DFT results

GeSiS₂Se₂ in P1, P1 ordered phase, 67% dissimilar pairs by LDA → energy difference ΔE with respect to the C2 arrangement having 67% dissimilar-atom pairs 0.516 meV per atom